First-principles data

MFM capacitor at V = 0 (film: Pca21 HfO$_2$ (001), both electrodes: TiN (111) with Ti termination), 8 cation planes thick, rock-salt TiN strained to fit the film, abrupt single-domain model, polarization counted from cubic fluorite, with 1/2 O removed for each outermost cation at its top interface, polarized toward the top interface, at the interface that the polarization points toward by r2SCAN+rVV10 (remark: not checked against measurements; the film reconstructed here) → areal density of contacts from the film's O to the electrode's Ti 11.5 per nm², shortest length of contacts from the film's O to the electrode's Ti 2.08 Å, mean length of contacts from the film's O to the electrode's Ti 2.21 Å, areal density of contacts from the film's Hf to the electrode's Ti 28.0 per nm², shortest length of contacts from the film's Hf to the electrode's Ti 2.86 Å, mean length of contacts from the film's Hf to the electrode's Ti 3.21 Å
a shorted capacitor of polar (Pca21) Hf0.5Zr0.5O2 (001) between Ti-ended TiN(111) electrodes, 8 cation planes thick, ordered alloy, rock-salt TiN strained to fit the film, abrupt single-domain model, polarization counted from cubic fluorite, with 1/2 O added and 1/2 H added for each outermost cation at its top interface, polarized away from the top interface, at the interface that the polarization points toward by r2SCAN+rVV10 (remark: not checked against measurements; the film became distorted at an interface; the film reconstructed here) → areal density of contacts from the film's O to the electrode's Ti 22.7 per nm², shortest length of contacts from the film's O to the electrode's Ti 2.08 Å, mean length of contacts from the film's O to the electrode's Ti 2.19 Å, areal density of contacts from the film's Hf to the electrode's Ti 12.6 per nm², shortest length of contacts from the film's Hf to the electrode's Ti 2.87 Å, mean length of contacts from the film's Hf to the electrode's Ti 3.27 Å